Computed values

Formula  Space group  Case  Theory  Remark  Result
ZrO2, tetragonal, S.G. P42/nmc, cation sites 3.12% Mg and 3.12% W  -  zero stress, one Zr30MgWO64 special quasirandom structure (SQS)  HSE06 on r2SCAN+rVV10 geometries  the same calculation in r2SCAN+rVV10 missed its lab check  relative energy with respect to the ferroelectric Pca2_1 phase 16.2 meV per formula unit
ordered GeSe0.25S0.75  No. 2  As_Se, alloy with ordered site occupancies  r2SCAN+rVV10  -  number of unpaired electrons in the 0 charge state 1; number of unpaired electrons in the -1 charge state 0.0; on-site magnetic moment of As in the 0 charge state, integrated over the PAW sphere 0.17 Bohr magnetons